Computed values

At the N12 level, Ba2PbV6O18 (C222) (remark: doubtful: the cell and its end members may not have kept one structure) shows an energy of mixing from BaV2O6 and PbV2O6 in the C222 structure of 5.211 meV/atom.

According to HSE06, monoclinic BaPb$_2$V$_6$O$_{18}$ (#5) (remark: doubtful: the cell and its end members may not have kept one structure) has an energy of mixing from BaV2O6 and PbV2O6 in the C222 structure of -0.036 meV/atom.